NiAl (Pm-3m, no. 221), solute Ge atoms, rich conditions defined by equilibrium with the elemental solids or by vacancy formation energies falling to zero, other intermetallic or compound phases disregarded | optB86b-vdW on r²SCAN geometries (remark: the same calculation in r2SCAN missed its lab check; this route is in doubt) | Q (V_Ni mechanism, equilibrium, Ni-rich, from the most stable site) 6.12 eV | activation energy for Al-vacancy-mediated diffusion at equilibrium under Ni-rich conditions, referenced to the most stable site 2.42 eV | activation energy for Ni-vacancy-mediated diffusion at equilibrium under Al-rich conditions, referenced to the most stable site 2.93 eV | Q (V_Al mechanism, equilibrium, Al-rich, from the most stable site) 3.48 eV